Relaxed structures from a DFT study of the reaction Al(CH3)3Cl* → Al(CH3)3* + Cl* on Al-terminated Al3Ta(110) precovered with 8.6 C per nm²

They can include metastable forms and reference structures, such as a clean host or a free molecule. Learned potentials proposed many of the starting structures, and made any amorphous part.

A slab (Al66C12Ta18), relaxed in rev-vdW-DF2 with the first 48 atoms held:
96
Lattice="10.8783 0 0 -2.7196 12.8247 0 0 0 27.5" pbc="T T F"
Al 1.36 2.138 6
Al 4.079 2.138 6
Al 6.799 2.138 6
Al 9.518 2.138 6
Al -1.36 6.412 6
Al 1.36 6.412 6
Al 4.079 6.412 6
Al 6.799 6.412 6
Al -1.36 10.687 6
Al 1.36 10.687 6
Al 4.079 10.687 6
Al 6.799 10.687 6
Al 0 0 7.36
Ta 2.72 0 7.36
Al 5.439 0 7.36
Ta 8.159 0 7.36
Ta 0 4.275 7.36
Al 2.72 4.275 7.36
Ta 5.439 4.275 7.36
Al 8.159 4.275 7.36
Al 0 8.55 7.36
Ta 2.72 8.55 7.36
Al 5.439 8.55 7.36
Ta 8.159 8.55 7.36
Al 1.36 2.138 8.72
Al 4.079 2.138 8.72
Al 6.799 2.138 8.72
Al 9.518 2.138 8.72
Al -1.36 6.412 8.72
Al 1.36 6.412 8.72
Al 4.079 6.412 8.72
Al 6.799 6.412 8.72
Al -1.36 10.687 8.72
Al 1.36 10.687 8.72
Al 4.079 10.687 8.72
Al 6.799 10.687 8.72
Ta 0 0 10.079
Al 2.72 0 10.079
Ta 5.439 0 10.079
Al 8.159 0 10.079
Al 0 4.275 10.079
Ta 2.72 4.275 10.079
Al 5.439 4.275 10.079
Ta 8.159 4.275 10.079
Ta 0 8.55 10.079
Al 2.72 8.55 10.079
Ta 5.439 8.55 10.079
Al 8.159 8.55 10.079
Al 4.041 2.106 11.248
Al 1.264 2.131 11.263
Al 6.768 2.106 11.296
Al 9.485 2.097 11.299
Al 1.395 6.395 11.335
Al 4.098 10.681 11.333
Al 4.066 6.358 11.541
Al -1.371 10.761 11.499
Al 1.377 10.813 11.545
Al 6.814 10.753 11.479
Al 6.865 6.33 11.551
Al -1.301 6.451 11.577
Ta 2.575 0.321 12.715
Ta 2.598 8.565 12.74
Ta 8.055 0.101 12.834
Al 8.113 3.854 12.828
Al 5.234 8.652 12.84
Al 2.703 3.659 12.911
Ta 5.437 4.042 12.86
Ta 0.102 4.113 12.902
Ta 8.166 8.561 12.89
Al 10.799 0.218 12.994
Al 5.347 0.417 13.016
Al -0.043 9.105 13.203
C 1.31 2.103 13.34
C 6.644 2.23 13.366
C 6.955 5.404 13.552
C 4.155 7.002 13.56
C -1.181 7.274 13.685
C 1.787 10.15 13.776
Al 0.756 6.777 13.881
C 1.524 5.013 14.031
Al 3.788 10.833 13.957
C 6.657 8.673 14.246
C 9.373 0.85 14.272
Al 6.65 10.713 14.326
C 9.383 3.753 14.438
Al -1.621 11.061 14.361
C 4.061 3.646 14.508
Al 8.753 5.699 14.479
Al 5.95 6.84 14.478
C 3.982 0.609 14.556
Al 3.357 5.522 14.582
Al 0.833 11.523 14.842
Al -0.117 2.227 14.945
Al 8.016 2.209 14.946
Al 2.606 2.069 15.038
Al 5.357 2.154 15.065
